First-principles data

## bilayer of α-In2Se3-type Al2Se3 (fourfold side down) on α-In2Se3-type Al2Se3 (fourfold side up) in AcBbA AbBcA stacking, sites lettered from the bottom, anions in capitals
rev-vdW-DF2 results
remark: not checked against measurements; sensitive to the choice of valence shells
energy difference from the AcBbA BcCaB-stacked bilayer: 68.38 meV per unit cell
perpendicular distance between facing atomic planes of neighbouring layers: 3.897 angstrom